DFT results

DFT-HSE06 run on barium carbonate (BaCO₃) (space group #186) finished: calculated band gap = 6.32 eV